[diffusion Monte Carlo on cohesion (with LDA's fixed nodes, against r2SCAN+rVV10)] Sc3ZrO5N (I212121, no. 24): cohesive energy correction ΔE_coh from diffusion quantum Monte Carlo = -0.15 eV/atom
[diffusion Monte Carlo on cohesion (with LDA's fixed nodes, against r2SCAN+rVV10)] SiAs4Te7 (P-3m1, no. 164): cohesive energy correction ΔE_coh from diffusion quantum Monte Carlo = -0.10 eV/atom
[diffusion Monte Carlo on cohesion (with LDA's fixed nodes, against r2SCAN)] Li4SeO5 (I4/m, no. 87): cohesive energy correction ΔE_coh from diffusion quantum Monte Carlo = -0.01 eV/atom
[diffusion Monte Carlo on cohesion (with LDA's fixed nodes, against r2SCAN)] Ca3SbP (R3c, no. 161): cohesive energy correction ΔE_coh from diffusion quantum Monte Carlo = -0.21 eV/atom
[diffusion Monte Carlo on cohesion (with LDA's fixed nodes, against r2SCAN+rVV10)] zinc-blende AlP (F-43m): cohesive energy correction ΔE_coh from diffusion quantum Monte Carlo = -0.16 eV/atom
[diffusion Monte Carlo on cohesion (with LDA's fixed nodes, against r2SCAN)] Si3B22C4 (Cm): cohesive energy correction ΔE_coh from diffusion quantum Monte Carlo = -0.13 eV/atom
[diffusion Monte Carlo on cohesion (with LDA's fixed nodes, against r2SCAN)] Be4SiC3 (I-4m2, no. 119): cohesive energy correction ΔE_coh from diffusion quantum Monte Carlo = -0.20 eV/atom